rev-vdW-DF2 gives CHCHCCHO(a) → CHCHCCO(a) + H(a) on the Ru(101̄5) facet a C-H distance in the transition state (breaking bond) of 1.60 Å, a magnitude of the transition state's imaginary frequency (rigid slab) of 821 cm-1, a net Bader charge on the adsorbate in the transition state of -1.31 e and a zero-point correction to the forward barrier of -0.20 eV.